crystal  space group  case  theory  result  measured
PdSbTe  P213  -  DFT-PBEsol  mass per unit volume 8.48 g/cc; ΔE vs. competing phases -26 meV per atom; Fermi-level density of states 0.44 per eV per atom  -
wurtz-kesterite GeLi2Se4Zn  -  -  DFT-r2SCAN  mass per unit volume 4.14 g/cc; ΔE vs. competing phases -19 meV per atom; cohesive energy 3.24 eV per atom  density 4.193 g/cm³ (monoclinic, calculated from X-ray cell)
CrO14P4V  P1, #1  -  r2SCAN+U  mass per unit volume 2.97 g/cc; ΔE vs. competing phases 27 meV per atom  -
AgHgSc2  Fm-3m, #225  -  r2SCAN+rVV10  mass per unit volume 8.12 g/cc; ΔE vs. competing phases 4 meV per atom; cohesive energy 3.49 eV per atom; Fermi-level density of states 0.71 per eV per atom  -
AsGaInP  R3m, #160  -  r2SCAN+rVV10  mass per unit volume 5.02 g/cc; ΔE vs. competing phases 88 meV per atom; cohesive energy 3.42 eV per atom  -
La5AlSi2O13  Pm  -  DFT-r2SCAN  mass per unit volume 5.49 g/cc; ΔE vs. competing phases 5 meV per atom; cohesive energy 6.91 eV per atom  -
Gd2W3O12  C2/c  -  DFT-r2SCAN  mass per unit volume 7.45 g/cc; ΔE vs. competing phases -14 meV per atom; cohesive energy 6.72 eV per atom  density 7.47 g/cm³
BKN2Na2  I4/mmm, #139  -  DFT-r2SCAN  mass per unit volume 2.26 g/cc; ΔE vs. competing phases -36 meV per atom; cohesive energy 3.78 eV per atom  -
Ca3Pd2  I4/mmm, #139  -  r2SCAN+rVV10  mass per unit volume 4.38 g/cc; ΔE vs. competing phases 63 meV per atom; cohesive energy 3.64 eV per atom; Fermi-level density of states 0.39 per eV per atom  -
LaTh4N5  I4/m  -  optB86b-vdW  mass per unit volume 10.90 g/cc; ΔE vs. competing phases 9 meV per atom; Fermi-level density of states 0.43 per eV per atom  -
As2Au2TbTl  P-3m1, #164  -  DFT-r2SCAN  mass per unit volume 10.53 g/cc; ΔE vs. competing phases 51 meV per atom; Fermi-level density of states 0.12 per eV per atom  -
Au2O7V2  C2/c, #15  -  r2SCAN+U  mass per unit volume 5.68 g/cc; ΔE vs. competing phases 105 meV per atom  -
Mg8Ru  C2/m, #12  -  DFT-r2SCAN  mass per unit volume 2.74 g/cc; ΔE vs. competing phases 79 meV per atom; cohesive energy 2.18 eV per atom; Fermi-level density of states 0.49 per eV per atom  -
CoGeNa2O4  Pc, #7  -  r2SCAN+U  mass per unit volume 3.75 g/cc; ΔE vs. competing phases -14 meV per atom  -
beta-Mn-type Al2CMo3  -  -  DFT-r2SCAN  mass per unit volume 7.31 g/cc; ΔE vs. competing phases 60 meV per atom; cohesive energy 5.48 eV per atom; Fermi-level density of states 0.61 per eV per atom  -
Co2Y2Zn  Immm, #71  -  DFT-r2SCAN  mass per unit volume 6.44 g/cc; ΔE vs. competing phases 55 meV per atom; cohesive energy 4.01 eV per atom; Fermi-level density of states 0.56 per eV per atom  -
CuO6V2  P-1, #2  -  r2SCAN+U  mass per unit volume 3.92 g/cc  -
alpha-MoNiO4  C2/m, #12  -  DFT-r2SCAN  mass per unit volume 4.99 g/cc; ΔE vs. competing phases -69 meV per atom; cohesive energy 5.45 eV per atom  -
TiVPbC  P-3m1  -  DFT-r2SCAN  mass per unit volume 8.82 g/cc; ΔE vs. competing phases 87 meV per atom; cohesive energy 5.41 eV per atom; Fermi-level density of states 0.50 per eV per atom  -
AsGd3S2  P-3m1, #164  -  r2SCAN+rVV10  mass per unit volume 7.42 g/cc; ΔE vs. competing phases 7 meV per atom; cohesive energy 5.82 eV per atom; Fermi-level density of states 0.37 per eV per atom  -
Ac2C2I  C2/c, #15  -  optB86b-vdW  mass per unit volume 7.81 g/cc; ΔE vs. competing phases -73 meV per atom; Fermi-level density of states 0.38 per eV per atom  -
Br6Cs2NaSb  Fm-3m, #225  -  r2SCAN+rVV10  mass per unit volume 4.16 g/cc; ΔE vs. competing phases 15 meV per atom; cohesive energy 2.93 eV per atom  -
Al2CS  P-3m1, #164  -  r2SCAN+rVV10  mass per unit volume 2.64 g/cc; ΔE vs. competing phases -27 meV per atom; cohesive energy 5.30 eV per atom  -
LiO2Tb  Pnma, #62  -  DFT-r2SCAN  mass per unit volume 6.53 g/cc; ΔE vs. competing phases -5 meV per atom  -
ordered GeTe0.5Se0.5  P2_1/m, #11  -  DFT-r2SCAN  mass per unit volume 5.57 g/cc; ΔE vs. competing phases 82 meV per atom; cohesive energy 3.21 eV per atom  -
CaCu2O8V2  P2_1/c, #14  -  r2SCAN+U  mass per unit volume 3.89 g/cc; ΔE vs. competing phases 17 meV per atom  -
O6SbTeTl  Imma, #74  no spin  DFT-r2SCAN  mass per unit volume 6.94 g/cc; cohesive energy 3.90 eV per atom  -
O7Ti2Zn3  Cmc2_1, #36  -  r2SCAN+rVV10  mass per unit volume 5.54 g/cc; ΔE vs. competing phases 56 meV per atom; cohesive energy 5.36 eV per atom  -
IrKSi  P4/nmm, #129  -  optB86b-vdW  mass per unit volume 6.27 g/cc; ΔE vs. competing phases 9 meV per atom; Fermi-level density of states 0.14 per eV per atom  -
C2DyKO6  C2/c, #15  -  r2SCAN+rVV10  mass per unit volume 4.20 g/cc; ΔE vs. competing phases -52 meV per atom  -
CrHfSi  Pnma, #62  -  DFT-r2SCAN  mass per unit volume 9.04 g/cc; ΔE vs. competing phases -27 meV per atom; cohesive energy 5.44 eV per atom; Fermi-level density of states 0.53 per eV per atom  -
Cu2HgO4  C2/m  -  DFT-r2SCAN  mass per unit volume 6.77 g/cc; ΔE vs. competing phases 91 meV per atom; cohesive energy 3.27 eV per atom  -